4H-carborundum, Mg on the Si site, 4H polytype, charge 0, spin 1, on the quasi-cubic site of Si, about Cs symmetry, nucleus: C with 3 Si at 1.85 to 1.86 Å and 1 Mg at 2.15 Å, with the most spin by PBEsol on HSE06 geometries → isotropic ¹³C hyperfine coupling a 11.4 MHz, axial ¹³C hyperfine coupling b (A∥ = a + 2b) 15.7 MHz, net spin on the atom (in its Voronoi cell) 0.346 electrons
cubic carbon (C) (space group Fd3̄m, no. 227), C vacancy, charge -1, spin 3/2, about Td symmetry, nucleus: C with 3 C at 1.50 Å, with the most spin, mean of 4 alike by DD-PBE0 on HSE06 geometries → isotropic ¹³C hyperfine coupling a 90.6 MHz, axial ¹³C hyperfine coupling b (A∥ = a + 2b) 20.7 MHz, net spin on the atom (in its Voronoi cell) 0.581 electrons